Computed values

Compound, System, Functional, Remark, Result
clean anatase TiO2(101), "surface Ti atom (bonded to 5 O, and to F of the adsorbate; 0.9 Å below the adsorbate-free surface's top heavy atom; one of 2 alike) beside reacted hexafluorobutadiene (rearranged), areal coverage of 0.86 per square nanometer", PBEsol ΔSCF on r2SCAN+rVV10 geometries, "its lab check passed, but had no case like this; other products may be lower; less sure for a transition metal in a compound", Ti 2p3/2 chemical shift referenced to the substrate's own Ti 2p3/2 line -0.11 eV
bare C54-TiSi2(001), "surface Ti atom (bonded to 7 Si, and to N of the adsorbate; 0.2 Å above the adsorbate-free surface's top heavy atom) beside reacted HfCp(NMe2)3 (split into C6H18HfN3 (on Si and Ti) and C5H5 (on Ti)), coverage 0.64 per nm²", PBEsol ΔSCF on r2SCAN+rVV10 geometries, "its lab check passed, but had no case like this; the thin slab distorts; the surface is metastable, as it has a lower form; other products may be lower", Ti 2p3/2 chemical shift referenced to the substrate's own Ti 2p3/2 line 0.64 eV
clean (100) surface of TiN, "surface Ti atom (bonded to 5 N, and to I of the adsorbate; 0.1 Å below the adsorbate-free surface's top heavy atom; one of 3 alike) beside reacted SiI4 (split into I3Si (on Ti) and I (on Ti)), areal coverage of 0.86 per square nanometer", r2SCAN ΔSCF on r2SCAN+rVV10 geometries, "its lab check passed, but had no case like this; other products may be lower", Ti 2p3/2 chemical shift referenced to the substrate's own Ti 2p3/2 line 0.20 eV; initial-state contribution to the substrate-referenced titanium 2p3/2 binding-energy shift 0.30 eV; Ti 2p3/2 final-state shift vs. the substrate line -0.10 eV